First-principles data

r2SCAN meta-GGA run on CsAlGeO4 (Pma2) finished: formation energy = -2.44 eV/atom
r2SCAN meta-GGA run on RbKPdTeO5 (P21/m) finished: shear modulus = 33 GPa, Young's modulus = 86 GPa
r2SCAN+rVV10 run on ordered Cs₀.₅Na₀.₅Tl₃Sr₆O₈(011̄3) surface (No. 156) finished: surface energy = 0.48 J/m2
HSE06 hybrid DFT run on Hf3Zr3O10Se2 (P21/c) finished: theoretical least direct gap = 1.65 eV